Relaxed structures from a DFT study of Ni at the (10-13)[1-210] symmetric tilt grain boundary in hcp Ru

They can include metastable forms and reference structures, such as a clean host or a free molecule. Learned potentials proposed many of the starting structures, and made any amorphous part.

A periodic cell (NiRu131), relaxed in r2SCAN with the first 18 atoms held:
132
Lattice="8.1123 0 0 4.0562 8.2173 0 0 0 26.9493" pbc="T T T"
Ru 2.028 3.546 0
Ru 4.732 3.546 0
Ru 7.436 3.546 0
Ru 4.732 7.315 0
Ru 7.436 7.315 0
Ru 10.14 7.315 0
Ru 2.028 1.068 1.256
Ru 4.732 1.068 1.256
Ru 7.436 1.068 1.256
Ru 3.38 5.482 1.331
Ru 6.084 5.482 1.331
Ru 8.788 5.482 1.331
Ru 3.38 5.482 25.618
Ru 6.084 5.482 25.618
Ru 8.788 5.482 25.618
Ru 2.028 1.068 25.694
Ru 4.732 1.068 25.694
Ru 7.436 1.068 25.694
Ru 3.378 3.082 2.324
Ru 6.082 3.08 2.326
Ru 8.786 3.08 2.325
Ru 4.732 7.539 2.62
Ru 7.436 7.538 2.621
Ru 10.141 7.539 2.621
Ru 4.731 5.101 3.574
Ru 7.435 5.099 3.577
Ru 10.14 5.101 3.574
Ru 2.029 1.346 3.842
Ru 4.732 1.346 3.842
Ru 7.436 1.343 3.845
Ru 6.083 7.106 4.823
Ru 8.787 7.106 4.823
Ru 11.491 7.105 4.824
Ru 3.38 3.335 5.011
Ru 6.084 3.342 5.002
Ru 8.789 3.341 5.002
Ru 0.675 0.894 6.043
Ru 3.379 0.894 6.039
Ru 6.083 0.894 6.043
Ru 4.734 5.333 6.232
Ru 7.436 5.33 6.235
Ru 10.139 5.333 6.232
Ru 2.026 2.901 7.254
Ru 4.733 2.9 7.254
Ru 7.436 2.893 7.251
Ru 6.089 7.332 7.446
Ru 8.786 7.332 7.446
Ru 11.493 7.329 7.451
Ru 3.38 4.886 8.484
Ru 6.086 4.89 8.481
Ru 8.786 4.891 8.482
Ru 0.678 1.124 8.664
Ru 3.381 1.121 8.664
Ru 6.085 1.123 8.663
Ru 4.737 6.885 9.64
Ru 10.135 6.884 9.64
Ru 7.436 6.902 9.665
Ru 2.021 3.136 9.907
Ru 4.741 3.136 9.907
Ru 7.437 3.124 9.908
Ru 2.037 0.684 10.856
Ru 4.724 0.683 10.856
Ru 7.436 0.687 10.863
Ru 3.382 5.137 11.152
Ru 6.089 5.153 11.158
Ru 8.787 5.153 11.159
Ru 3.379 2.728 12.148
Ru 6.086 2.744 12.146
Ru 8.785 2.744 12.145
Ru 4.721 7.15 12.22
Ni 7.438 7.138 12.204
Ru 10.156 7.149 12.221
Ru 2.035 0.885 13.467
Ru 4.727 0.886 13.467
Ru 7.438 0.909 13.474
Ru 4.728 4.676 13.472
Ru 7.433 4.685 13.485
Ru 10.14 4.676 13.473
Ru 4.727 7.147 14.727
Ru 10.146 7.147 14.727
Ru 7.437 7.152 14.697
Ru 3.38 2.723 14.799
Ru 6.079 2.727 14.792
Ru 8.794 2.727 14.792
Ru 3.382 5.129 15.793
Ru 6.084 5.135 15.789
Ru 8.791 5.135 15.79
Ru 2.029 0.674 16.081
Ru 4.731 0.674 16.081
Ru 7.436 0.68 16.09
Ru 2.028 3.116 17.043
Ru 4.733 3.116 17.042
Ru 7.437 3.119 17.04
Ru 4.73 6.874 17.31
Ru 7.436 6.874 17.284
Ru 10.142 6.874 17.31
Ru 0.678 1.113 18.287
Ru 3.381 1.115 18.285
Ru 6.083 1.113 18.286
Ru 3.379 4.879 18.473
Ru 6.085 4.878 18.467
Ru 8.786 4.878 18.467
Ru 6.088 7.323 19.497
Ru 8.786 7.323 19.497
Ru 11.493 7.323 19.502
Ru 2.028 2.888 19.698
Ru 4.732 2.888 19.698
Ru 7.436 2.888 19.698
Ru 4.732 5.328 20.717
Ru 7.436 5.327 20.715
Ru 10.139 5.328 20.717
Ru 0.675 0.89 20.913
Ru 3.379 0.89 20.911
Ru 6.083 0.89 20.913
Ru 3.381 3.336 21.946
Ru 6.085 3.335 21.945
Ru 8.789 3.335 21.945
Ru 6.084 7.1 22.125
Ru 8.787 7.1 22.125
Ru 11.491 7.1 22.127
Ru 2.028 1.339 23.106
Ru 4.732 1.34 23.106
Ru 7.436 1.34 23.106
Ru 4.732 5.096 23.372
Ru 7.436 5.096 23.372
Ru 10.139 5.096 23.371
Ru 4.732 7.537 24.329
Ru 7.436 7.537 24.328
Ru 10.14 7.537 24.329
Ru 3.378 3.079 24.624
Ru 6.082 3.08 24.625
Ru 8.787 3.079 24.625

A periodic cell (NiRu131), relaxed in r2SCAN with the first 18 atoms held:
132
Lattice="8.1123 0 0 4.0562 8.2173 0 0 0 26.9493" pbc="T T T"
Ru 2.028 3.546 0
Ru 4.732 3.546 0
Ru 7.436 3.546 0
Ru 4.732 7.315 0
Ru 7.436 7.315 0
Ru 10.14 7.315 0
Ru 2.028 1.068 1.256
Ru 4.732 1.068 1.256
Ru 7.436 1.068 1.256
Ru 3.38 5.482 1.331
Ru 6.084 5.482 1.331
Ru 8.788 5.482 1.331
Ru 3.38 5.482 25.618
Ru 6.084 5.482 25.618
Ru 8.788 5.482 25.618
Ru 2.028 1.068 25.694
Ru 4.732 1.068 25.694
Ru 7.436 1.068 25.694
Ru 3.378 3.08 2.326
Ru 6.082 3.079 2.326
Ru 8.786 3.08 2.326
Ru 4.732 7.538 2.621
Ru 7.436 7.538 2.621
Ru 10.14 7.536 2.623
Ru 4.731 5.098 3.578
Ru 7.436 5.098 3.578
Ru 10.139 5.098 3.576
Ru 2.028 1.341 3.844
Ru 4.733 1.342 3.844
Ru 7.436 1.342 3.845
Ru 6.083 7.102 4.824
Ru 8.787 7.104 4.822
Ru 11.491 7.104 4.822
Ru 3.38 3.339 5.005
Ru 6.085 3.337 5.006
Ru 8.789 3.339 5.005
Ru 0.675 0.894 6.041
Ru 3.379 0.894 6.04
Ru 6.083 0.893 6.041
Ru 4.732 5.33 6.233
Ru 7.437 5.33 6.233
Ru 10.141 5.326 6.239
Ru 2.028 2.893 7.252
Ru 4.732 2.889 7.259
Ru 7.436 2.889 7.258
Ru 8.788 7.328 7.449
Ru 11.495 7.328 7.448
Ru 6.085 7.326 7.45
Ru 3.38 4.886 8.484
Ru 6.084 4.883 8.482
Ru 8.787 4.886 8.483
Ru 0.682 1.119 8.667
Ru 3.377 1.119 8.667
Ru 6.086 1.115 8.666
Ru 4.734 6.883 9.644
Ru 7.434 6.882 9.644
Ru 10.14 6.879 9.644
Ru 2.029 3.116 9.909
Ru 4.731 3.127 9.907
Ru 7.439 3.128 9.907
Ru 2.029 0.692 10.891
Ru 4.73 0.684 10.863
Ru 7.438 0.684 10.863
Ru 3.391 5.144 11.163
Ru 6.086 5.145 11.164
Ru 8.781 5.144 11.163
Ru 3.362 2.728 12.146
Ru 6.083 2.748 12.145
Ru 8.805 2.729 12.146
Ru 4.73 7.154 12.244
Ru 7.441 7.154 12.244
Ru 10.142 7.15 12.22
Ni 2.03 0.883 13.475
Ru 4.774 0.913 13.475
Ru 7.397 0.913 13.475
Ru 4.727 4.665 13.475
Ru 7.436 4.665 13.475
Ru 10.138 4.663 13.476
Ru 4.73 7.156 14.706
Ru 7.44 7.155 14.706
Ru 10.141 7.152 14.73
Ru 3.364 2.727 14.804
Ru 6.084 2.746 14.805
Ru 8.805 2.727 14.804
Ru 3.391 5.143 15.786
Ru 6.086 5.144 15.786
Ru 8.78 5.143 15.786
Ru 2.028 0.693 16.06
Ru 4.73 0.684 16.087
Ru 7.438 0.684 16.087
Ru 2.028 3.116 17.041
Ru 4.73 3.128 17.043
Ru 7.439 3.128 17.042
Ru 4.734 6.881 17.306
Ru 7.434 6.881 17.305
Ru 10.14 6.878 17.305
Ru 0.681 1.119 18.283
Ru 3.376 1.119 18.283
Ru 6.085 1.116 18.284
Ru 3.38 4.885 18.467
Ru 6.084 4.882 18.468
Ru 8.787 4.886 18.467
Ru 6.085 7.327 19.499
Ru 8.788 7.329 19.5
Ru 11.494 7.329 19.501
Ru 2.028 2.892 19.698
Ru 4.732 2.888 19.692
Ru 7.436 2.888 19.692
Ru 4.731 5.331 20.717
Ru 7.437 5.33 20.717
Ru 10.14 5.327 20.711
Ru 0.675 0.893 20.91
Ru 3.379 0.893 20.91
Ru 6.083 0.893 20.91
Ru 3.38 3.34 21.944
Ru 6.085 3.338 21.943
Ru 8.79 3.34 21.944
Ru 6.084 7.102 22.126
Ru 8.788 7.104 22.128
Ru 11.492 7.104 22.127
Ru 2.028 1.342 23.106
Ru 4.732 1.343 23.106
Ru 7.436 1.343 23.106
Ru 4.732 5.098 23.371
Ru 7.436 5.098 23.371
Ru 10.14 5.098 23.374
Ru 4.732 7.538 24.328
Ru 7.436 7.538 24.329
Ru 10.14 7.537 24.327
Ru 3.378 3.08 24.625
Ru 6.082 3.079 24.623
Ru 8.786 3.08 24.624

A periodic cell (NiRu131), relaxed in r2SCAN with the first 18 atoms held:
132
Lattice="8.1123 0 0 4.0562 8.2173 0 0 0 26.9493" pbc="T T T"
Ru 2.028 3.546 0
Ru 4.732 3.546 0
Ru 7.436 3.546 0
Ru 4.732 7.315 0
Ru 7.436 7.315 0
Ru 10.14 7.315 0
Ru 2.028 1.068 1.256
Ru 4.732 1.068 1.256
Ru 7.436 1.068 1.256
Ru 3.38 5.482 1.331
Ru 6.084 5.482 1.331
Ru 8.788 5.482 1.331
Ru 3.38 5.482 25.618
Ru 6.084 5.482 25.618
Ru 8.788 5.482 25.618
Ru 2.028 1.068 25.694
Ru 4.732 1.068 25.694
Ru 7.436 1.068 25.694
Ru 3.378 3.079 2.327
Ru 6.082 3.08 2.326
Ru 8.786 3.079 2.327
Ru 4.731 7.538 2.619
Ru 7.437 7.538 2.619
Ru 10.14 7.534 2.622
Ru 4.732 5.096 3.58
Ru 7.435 5.096 3.58
Ru 10.14 5.097 3.575
Ru 2.028 1.338 3.843
Ru 4.732 1.342 3.841
Ru 7.437 1.343 3.841
Ru 6.083 7.098 4.82
Ru 8.787 7.105 4.824
Ru 11.491 7.105 4.824
Ru 3.377 3.336 5.005
Ru 6.085 3.335 5.007
Ru 8.792 3.335 5.005
Ru 0.676 0.89 6.034
Ru 3.378 0.89 6.034
Ru 6.083 0.892 6.037
Ru 4.733 5.329 6.234
Ru 7.436 5.329 6.234
Ru 10.14 5.325 6.233
Ru 4.732 2.89 7.247
Ru 7.436 2.89 7.247
Ru 2.028 2.906 7.256
Ru 6.085 7.323 7.445
Ru 8.782 7.333 7.45
Ru 11.502 7.333 7.451
Ru 3.367 4.877 8.469
Ru 6.084 4.88 8.477
Ru 8.801 4.877 8.469
Ru 0.683 1.121 8.658
Ru 3.377 1.121 8.658
Ru 6.086 1.114 8.656
Ru 4.734 6.877 9.632
Ru 7.435 6.877 9.632
Ru 10.14 6.878 9.636
Ni 2.029 3.119 9.889
Ru 4.739 3.118 9.898
Ru 7.431 3.118 9.898
Ru 2.028 0.706 10.869
Ru 4.733 0.68 10.851
Ru 7.437 0.68 10.851
Ru 3.381 5.14 11.144
Ru 6.086 5.14 11.143
Ru 8.792 5.139 11.144
Ru 3.361 2.729 12.134
Ru 6.084 2.744 12.143
Ru 8.807 2.729 12.134
Ru 4.731 7.138 12.207
Ru 7.441 7.138 12.207
Ru 10.142 7.15 12.219
Ru 2.028 0.916 13.473
Ru 4.732 0.912 13.466
Ru 7.438 0.911 13.467
Ru 4.727 4.678 13.473
Ru 7.436 4.678 13.473
Ru 10.138 4.678 13.469
Ru 4.728 7.15 14.721
Ru 7.442 7.15 14.721
Ru 10.141 7.154 14.726
Ru 3.382 2.74 14.796
Ru 6.084 2.74 14.796
Ru 8.786 2.74 14.796
Ru 3.383 5.14 15.791
Ru 6.085 5.142 15.791
Ru 8.788 5.14 15.79
Ru 2.028 0.677 16.086
Ru 4.732 0.684 16.086
Ru 7.437 0.684 16.087
Ru 2.028 3.118 17.038
Ru 4.732 3.124 17.045
Ru 7.438 3.124 17.045
Ru 4.732 6.879 17.308
Ru 7.436 6.879 17.308
Ru 10.14 6.879 17.31
Ru 0.677 1.119 18.288
Ru 3.38 1.119 18.288
Ru 6.085 1.119 18.289
Ru 3.379 4.883 18.471
Ru 6.083 4.883 18.47
Ru 8.788 4.884 18.471
Ru 6.085 7.328 19.502
Ru 8.788 7.328 19.503
Ru 11.494 7.328 19.503
Ru 2.028 2.892 19.697
Ru 4.732 2.892 19.699
Ru 7.437 2.892 19.699
Ru 4.732 5.329 20.718
Ru 7.436 5.33 20.718
Ru 10.14 5.33 20.718
Ru 0.675 0.893 20.914
Ru 3.379 0.894 20.914
Ru 6.083 0.893 20.913
Ru 3.381 3.338 21.946
Ru 6.085 3.338 21.945
Ru 8.789 3.338 21.946
Ru 6.083 7.102 22.127
Ru 8.788 7.102 22.127
Ru 11.492 7.102 22.127
Ru 2.028 1.342 23.107
Ru 4.732 1.342 23.108
Ru 7.436 1.342 23.108
Ru 4.732 5.097 23.373
Ru 7.436 5.097 23.373
Ru 10.14 5.098 23.372
Ru 4.732 7.538 24.329
Ru 7.436 7.538 24.329
Ru 10.14 7.537 24.33
Ru 3.378 3.08 24.626
Ru 6.082 3.08 24.625
Ru 8.787 3.08 24.626

A periodic cell (NiRu131), relaxed in r2SCAN with the first 18 atoms held:
132
Lattice="8.1123 0 0 4.0562 8.2173 0 0 0 26.9493" pbc="T T T"
Ru 2.028 3.546 0
Ru 4.732 3.546 0
Ru 7.436 3.546 0
Ru 4.732 7.315 0
Ru 7.436 7.315 0
Ru 10.14 7.315 0
Ru 2.028 1.068 1.256
Ru 4.732 1.068 1.256
Ru 7.436 1.068 1.256
Ru 3.38 5.482 1.331
Ru 6.084 5.482 1.331
Ru 8.788 5.482 1.331
Ru 3.38 5.482 25.618
Ru 6.084 5.482 25.618
Ru 8.788 5.482 25.618
Ru 2.028 1.068 25.694
Ru 4.732 1.068 25.694
Ru 7.436 1.068 25.694
Ru 3.377 3.082 2.322
Ru 6.082 3.079 2.325
Ru 8.786 3.082 2.322
Ru 4.732 7.537 2.62
Ru 7.436 7.537 2.62
Ru 10.141 7.538 2.618
Ru 4.731 5.098 3.574
Ru 7.436 5.098 3.574
Ru 10.14 5.095 3.58
Ru 2.029 1.337 3.846
Ru 4.732 1.34 3.843
Ru 7.438 1.339 3.844
Ru 6.083 7.099 4.823
Ru 8.786 7.103 4.82
Ru 11.492 7.103 4.82
Ru 3.381 3.336 5.002
Ru 6.085 3.337 5.005
Ru 8.789 3.336 5.003
Ru 0.674 0.893 6.04
Ru 3.381 0.892 6.04
Ru 6.083 0.89 6.038
Ru 4.732 5.324 6.235
Ru 7.437 5.324 6.235
Ru 10.14 5.329 6.233
Ru 2.028 2.885 7.254
Ru 4.73 2.886 7.25
Ru 7.439 2.886 7.25
Ru 6.085 7.324 7.444
Ru 8.79 7.326 7.443
Ru 11.493 7.326 7.443
Ru 3.385 4.893 8.487
Ru 6.084 4.875 8.477
Ru 8.783 4.893 8.488
Ru 0.689 1.126 8.663
Ru 3.369 1.126 8.662
Ru 6.086 1.114 8.655
Ru 4.735 6.882 9.635
Ru 7.434 6.882 9.635
Ru 10.14 6.879 9.64
Ru 2.029 3.115 9.882
Ru 4.733 3.117 9.9
Ru 7.437 3.117 9.9
Ni 2.028 0.698 10.851
Ru 4.733 0.679 10.86
Ru 7.437 0.679 10.861
Ru 6.086 5.133 11.141
Ru 3.381 5.142 11.152
Ru 8.791 5.142 11.152
Ru 3.375 2.735 12.137
Ru 6.084 2.737 12.141
Ru 8.792 2.735 12.137
Ru 10.142 7.149 12.228
Ru 4.777 7.162 12.2
Ru 7.395 7.163 12.198
Ru 4.722 4.677 13.45
Ru 7.442 4.677 13.45
Ru 2.03 0.883 13.466
Ru 4.732 0.912 13.474
Ru 7.439 0.911 13.474
Ru 10.138 4.674 13.469
Ru 4.73 7.156 14.721
Ru 7.44 7.156 14.72
Ru 10.142 7.151 14.726
Ru 3.378 2.742 14.799
Ru 6.085 2.742 14.8
Ru 8.792 2.741 14.799
Ru 3.382 5.143 15.793
Ru 6.086 5.145 15.786
Ru 8.79 5.142 15.793
Ru 2.028 0.688 16.075
Ru 4.734 0.685 16.087
Ru 7.435 0.685 16.088
Ru 2.029 3.127 17.043
Ru 4.732 3.124 17.042
Ru 7.438 3.124 17.042
Ru 4.733 6.881 17.303
Ru 7.436 6.881 17.303
Ru 10.14 6.88 17.31
Ru 0.677 1.119 18.287
Ru 3.38 1.119 18.287
Ru 6.085 1.12 18.288
Ru 3.38 4.884 18.471
Ru 6.084 4.885 18.469
Ru 8.788 4.884 18.471
Ru 6.085 7.329 19.5
Ru 8.788 7.33 19.502
Ru 11.495 7.33 19.502
Ru 2.028 2.893 19.699
Ru 4.733 2.893 19.698
Ru 7.437 2.893 19.698
Ru 4.732 5.33 20.717
Ru 7.436 5.33 20.717
Ru 10.14 5.331 20.718
Ru 0.675 0.894 20.913
Ru 3.379 0.894 20.913
Ru 6.084 0.894 20.914
Ru 3.381 3.339 21.945
Ru 6.085 3.338 21.945
Ru 8.789 3.339 21.945
Ru 6.084 7.103 22.127
Ru 8.788 7.103 22.127
Ru 11.492 7.103 22.127
Ru 2.028 1.342 23.107
Ru 4.732 1.342 23.107
Ru 7.436 1.342 23.107
Ru 4.732 5.098 23.373
Ru 7.436 5.098 23.372
Ru 10.14 5.098 23.372
Ru 4.732 7.538 24.329
Ru 7.436 7.538 24.329
Ru 10.14 7.539 24.328
Ru 3.378 3.08 24.625
Ru 6.082 3.08 24.625
Ru 8.786 3.08 24.625

A periodic cell (NiRu131), relaxed in r2SCAN with the first 18 atoms held:
132
Lattice="8.1123 0 0 4.0562 8.2173 0 0 0 26.9493" pbc="T T T"
Ru 2.028 3.546 0
Ru 4.732 3.546 0
Ru 7.436 3.546 0
Ru 4.732 7.315 0
Ru 7.436 7.315 0
Ru 10.14 7.315 0
Ru 2.028 1.068 1.256
Ru 4.732 1.068 1.256
Ru 7.436 1.068 1.256
Ru 3.38 5.482 1.331
Ru 6.084 5.482 1.331
Ru 8.788 5.482 1.331
Ru 3.38 5.482 25.618
Ru 6.084 5.482 25.618
Ru 8.788 5.482 25.618
Ru 2.028 1.068 25.694
Ru 4.732 1.068 25.694
Ru 7.436 1.068 25.694
Ru 3.378 3.082 2.32
Ru 6.082 3.082 2.32
Ru 8.786 3.079 2.325
Ru 4.732 7.538 2.621
Ru 7.437 7.54 2.619
Ru 10.14 7.54 2.619
Ru 4.731 5.098 3.577
Ru 7.435 5.099 3.577
Ru 10.14 5.099 3.577
Ru 2.029 1.344 3.84
Ru 4.732 1.337 3.846
Ru 7.436 1.343 3.84
Ru 6.083 7.102 4.826
Ru 8.787 7.102 4.821
Ru 11.491 7.102 4.825
Ru 3.38 3.339 5
Ru 6.085 3.339 5
Ru 8.789 3.336 5.003
Ru 0.675 0.892 6.035
Ru 3.379 0.898 6.037
Ru 6.084 0.898 6.037
Ru 4.732 5.33 6.233
Ru 7.439 5.331 6.229
Ru 10.138 5.331 6.23
Ru 2.027 2.893 7.249
Ru 7.438 2.893 7.249
Ru 4.732 2.892 7.252
Ru 6.084 7.33 7.449
Ru 8.789 7.326 7.445
Ru 11.496 7.33 7.449
Ru 3.379 4.883 8.476
Ru 6.085 4.883 8.476
Ru 8.788 4.904 8.474
Ru 0.677 1.117 8.661
Ru 3.376 1.128 8.663
Ru 6.092 1.128 8.663
Ru 4.732 6.877 9.639
Ru 7.445 6.88 9.627
Ru 10.132 6.88 9.627
Ru 2.02 3.135 9.91
Ru 4.733 3.121 9.897
Ru 7.447 3.134 9.91
Ru 2.028 0.683 10.854
Ru 4.733 0.678 10.858
Ru 7.438 0.682 10.854
Ru 3.385 5.135 11.15
Ru 6.085 5.136 11.15
Ni 8.791 5.135 11.14
Ru 3.38 2.737 12.141
Ru 6.083 2.737 12.141
Ru 8.788 2.756 12.163
Ru 7.439 7.132 12.212
Ru 10.141 7.133 12.212
Ru 4.734 7.153 12.219
Ru 2.035 0.883 13.454
Ru 4.733 0.901 13.473
Ru 7.431 0.882 13.454
Ru 4.729 4.675 13.471
Ru 7.43 4.68 13.48
Ru 10.141 4.68 13.479
Ru 4.732 7.149 14.731
Ru 7.436 7.146 14.728
Ru 10.142 7.146 14.728
Ru 3.38 2.731 14.802
Ru 6.084 2.731 14.803
Ru 8.788 2.737 14.806
Ru 3.378 5.128 15.782
Ru 6.089 5.128 15.782
Ru 8.79 5.134 15.795
Ru 2.028 0.68 16.088
Ru 4.732 0.679 16.089
Ru 7.437 0.681 16.088
Ru 2.029 3.119 17.044
Ru 4.732 3.121 17.047
Ru 7.436 3.119 17.044
Ru 4.732 6.872 17.311
Ru 7.437 6.875 17.311
Ru 10.14 6.874 17.311
Ru 0.676 1.116 18.291
Ru 3.38 1.115 18.29
Ru 6.084 1.115 18.29
Ru 3.379 4.881 18.473
Ru 6.083 4.881 18.473
Ru 8.787 4.879 18.471
Ru 6.085 7.325 19.503
Ru 8.789 7.325 19.505
Ru 11.494 7.324 19.503
Ru 2.028 2.888 19.7
Ru 4.732 2.888 19.699
Ru 7.436 2.888 19.7
Ru 4.732 5.327 20.719
Ru 7.436 5.327 20.719
Ru 10.14 5.327 20.719
Ru 0.675 0.891 20.914
Ru 3.379 0.891 20.915
Ru 6.083 0.891 20.915
Ru 3.381 3.336 21.947
Ru 6.085 3.336 21.946
Ru 8.789 3.337 21.947
Ru 6.084 7.1 22.128
Ru 8.788 7.1 22.127
Ru 11.492 7.1 22.128
Ru 2.028 1.34 23.108
Ru 4.732 1.341 23.108
Ru 7.436 1.34 23.107
Ru 4.732 5.096 23.374
Ru 7.436 5.096 23.374
Ru 10.14 5.096 23.374
Ru 4.732 7.537 24.33
Ru 7.436 7.537 24.329
Ru 10.14 7.537 24.329
Ru 3.378 3.079 24.626
Ru 6.082 3.079 24.626
Ru 8.786 3.079 24.626

A periodic cell (NiRu131), relaxed in r2SCAN with the first 18 atoms held:
132
Lattice="8.1123 0 0 4.0562 8.2173 0 0 0 26.9493" pbc="T T T"
Ru 2.028 3.546 0
Ru 4.732 3.546 0
Ru 7.436 3.546 0
Ru 4.732 7.315 0
Ru 7.436 7.315 0
Ru 10.14 7.315 0
Ru 2.028 1.068 1.256
Ru 4.732 1.068 1.256
Ru 7.436 1.068 1.256
Ru 3.38 5.482 1.331
Ru 6.084 5.482 1.331
Ru 8.788 5.482 1.331
Ru 3.38 5.482 25.618
Ru 6.084 5.482 25.618
Ru 8.788 5.482 25.618
Ru 2.028 1.068 25.694
Ru 4.732 1.068 25.694
Ru 7.436 1.068 25.694
Ru 3.378 3.079 2.324
Ru 6.082 3.08 2.324
Ru 8.786 3.08 2.325
Ru 4.732 7.537 2.619
Ru 7.436 7.538 2.618
Ru 10.141 7.538 2.618
Ru 4.732 5.097 3.577
Ru 7.436 5.099 3.575
Ru 10.139 5.099 3.575
Ru 2.028 1.34 3.842
Ru 4.733 1.343 3.839
Ru 7.437 1.341 3.842
Ru 6.084 7.103 4.819
Ru 8.787 7.1 4.824
Ru 11.491 7.103 4.819
Ru 3.38 3.337 5.003
Ru 6.086 3.336 5.003
Ru 8.789 3.333 5.009
Ru 0.675 0.89 6.037
Ru 3.379 0.894 6.032
Ru 6.084 0.894 6.033
Ru 4.733 5.329 6.23
Ru 7.436 5.328 6.231
Ru 10.142 5.328 6.231
Ru 2.03 2.893 7.252
Ru 4.733 2.888 7.253
Ru 7.436 2.893 7.253
Ru 6.086 7.322 7.448
Ru 8.789 7.328 7.446
Ru 11.494 7.322 7.448
Ru 3.378 4.881 8.476
Ru 6.086 4.881 8.476
Ru 8.788 4.878 8.481
Ru 0.678 1.117 8.659
Ru 3.382 1.115 8.656
Ru 6.086 1.116 8.656
Ru 4.733 6.874 9.638
Ru 7.434 6.886 9.643
Ru 10.144 6.886 9.643
Ru 2.019 3.131 9.904
Ru 4.734 3.122 9.898
Ru 7.449 3.13 9.905
Ru 2.029 0.693 10.857
Ru 4.733 0.683 10.859
Ru 7.437 0.693 10.857
Ru 8.791 5.121 11.137
Ru 3.378 5.137 11.155
Ru 6.091 5.137 11.154
Ru 3.389 2.737 12.143
Ru 6.074 2.737 12.143
Ni 8.789 2.726 12.145
Ru 4.734 7.156 12.211
Ru 7.433 7.15 12.215
Ru 10.147 7.15 12.215
Ru 2.037 0.887 13.475
Ru 4.734 0.897 13.477
Ru 7.432 0.888 13.476
Ru 4.73 4.679 13.473
Ru 7.456 4.663 13.478
Ru 10.116 4.663 13.478
Ru 4.732 7.157 14.73
Ru 7.423 7.161 14.723
Ru 10.154 7.161 14.722
Ru 3.379 2.739 14.8
Ru 6.085 2.739 14.8
Ru 8.789 2.739 14.794
Ru 3.381 5.141 15.791
Ru 6.087 5.141 15.791
Ru 8.79 5.126 15.796
Ru 2.026 0.685 16.094
Ru 4.732 0.679 16.09
Ru 7.439 0.685 16.095
Ru 2.024 3.125 17.04
Ru 4.732 3.119 17.041
Ru 7.441 3.125 17.04
Ru 4.732 6.876 17.313
Ru 7.437 6.879 17.308
Ru 10.139 6.879 17.307
Ru 0.676 1.115 18.292
Ru 3.381 1.12 18.292
Ru 6.084 1.119 18.292
Ru 3.38 4.879 18.468
Ru 6.083 4.88 18.468
Ru 8.788 4.884 18.474
Ru 6.085 7.328 19.504
Ru 8.789 7.325 19.503
Ru 11.493 7.327 19.504
Ru 2.028 2.891 19.698
Ru 4.732 2.891 19.698
Ru 7.437 2.891 19.698
Ru 4.732 5.33 20.718
Ru 7.436 5.33 20.719
Ru 10.14 5.33 20.719
Ru 0.675 0.892 20.916
Ru 3.379 0.893 20.916
Ru 6.084 0.893 20.916
Ru 3.381 3.338 21.946
Ru 6.085 3.338 21.946
Ru 8.789 3.337 21.946
Ru 6.083 7.101 22.128
Ru 8.788 7.102 22.13
Ru 11.492 7.102 22.128
Ru 2.028 1.341 23.108
Ru 4.732 1.34 23.106
Ru 7.436 1.342 23.108
Ru 4.732 5.097 23.373
Ru 7.436 5.097 23.373
Ru 10.14 5.097 23.373
Ru 4.732 7.538 24.33
Ru 7.436 7.538 24.33
Ru 10.14 7.537 24.33
Ru 3.378 3.08 24.626
Ru 6.082 3.08 24.627
Ru 8.787 3.079 24.626
